Computed values

crystal; space group; method; formation enthalpy [eV/atom]
monoclinic AlB3Sb3As; Pm, #6; r²SCAN; 0.28